First-principles data

GGA-PBE gives Na$_2$LiSn (#194) a bulk modulus of 18 GPa.

r²SCAN predicts that InAl$_2$Sb$_3$ (#44) has a lattice constant a of 4.457 Å, a lattice constant b of 13.36 Å, a lattice constant c of 6.303 Å, a density of 4.726 g/cm³, a mean distance to the nearest neighbour of 2.697 Å and a shortest distance between two atoms of 2.672 Å.

TPSS predicts that cubic scandium(III) nitride has a density of states within about 0.4 eV of the Fermi level of 0.034 states/eV per atom.

MACE-MPA-0+D3(BJ) (machine-learned potential) predicts that the (0001) surface of YbMg2Sb2 (P-3m1) (22.2 Å film) has a surface energy of 0.8 J/m2.

r²SCAN predicts that neutral antisite platinum on the gallium sublattice in PtHg$_2$GaPb$_2$ (#166) (24-atom supercell, elemental reference states) (remark: doubtful: it includes the strain energy of another functional's geometry) has a defect formation energy of -0.2 eV.

r²SCAN gives NbSiC2 (P3m1) a density of states within about 0.4 eV of the Fermi level of 0.309 states/eV per atom.

GGA-PBE gives Sr3SnHfTiO9 (Amm2) a volume of 14 Å³/atom.

GGA-PBE gives a neutral missing nitrogen atom in rock-salt zirconium(III) nitride (#225) (32-site supercell, μ_Zr at the Zr-rich limit) a defect formation energy of -0.4 eV.